4H-SiC (P63mc), Mg on C's site, 4H polytype, quasi-cubic (k) C site, charge +2, 2 unpaired electrons, Mg relaxed off the site, no free-carrier scattering, averaged over directions; r2SCAN + T-matrix and Boltzmann transport (remark: this method missed its lab check on dopants that give free carriers; the defect's scattering is probably a little low; leaves out scattering by the defect's spin or reorientation; may not be converged in the phonon mesh); defect concentration at which κ_latt(300 K) is 10% below its defect-free value: 2.5e+18 cm^-3; defect concentration at which κ_latt(300 K) is 50% below its defect-free value: 4.3e+19 cm^-3